- cubic Cl6CoCs2K in Fm-3m: PBE magnetic moment per atom 0.00 Bohr magnetons per atom
- Na2Pd3Si5 in Ibam: r2SCAN mean atomic volume 16.8 Å³/atom
- monoclinic Br5CuKLi3 in P21: r2SCAN+rVV10 mean atomic volume 27.0 Å³/atom
- MnCrWO6 in C2: r2SCAN+U magnetic moment per atom 0.00 Bohr magnetons per atom